DFT results

Compound; System; Functional; Atoms-in-molecules (AIM) charge on Cs [e]; Hirshfeld magnetic moment of Cs [Bohr magnetons]; M_tot [Bohr magnetons]; Shortest Cs-S distance [Å]; Shortest Cs-W distance [Å]
one Cs atom on substrate-free monolayer 1H-WS2 with a W-centred vacancy complex that includes all six S neighbours, three from each face; at its adsorption site; r2SCAN+rVV10; 0.85; 0.01; 1; 3.52; 4.30